First-principles data

Task: estimate the HSE06 on r²SCAN geometries result for an O atom (bonded to 2 In and 1 Ga; 3.43 Å from the defect) at interstitial H (charge -1; as H on metal; nearest metals In at 1.9 Å, In at 2.0 Å, Ga at 3.2 Å, Ga at 3.3 Å and Ga at 3.4 Å) in amorphous InGaZnO4 (remark: such values missed their lab check; a learned potential made the glass; usually not the lowest form at this charge; includes a lasting rearrangement of the glass).
Answer: ¹⁷O NMR quadrupolar coupling parameter C_Q 6.48 MHz

Q: What does r²SCAN give for an O atom (bonded to 2 Ga and 1 Zn; to 3 Ga and 1 Zn without the defect; 3.53 Å from the defect) at interstitial H (charge -1; as a hydroxyl; nearest metals Zn at 2.4 Å, In at 2.7 Å, Ga at 2.7 Å, Zn at 2.7 Å and In at 2.8 Å) in a-InGaZnO (In:Ga:Zn = 1:3:2) (remark: such values missed their lab check; a learned potential made the glass; metals trap two of the electrons, and in HSE06 such forms are almost never as stable as charge +1; includes a lasting rearrangement of the glass)?
A: The ¹⁷O NMR quadrupolar coupling parameter C_Q is -3.82 MHz and the asymmetry parameter η of the electric field gradient tensor is 0.66.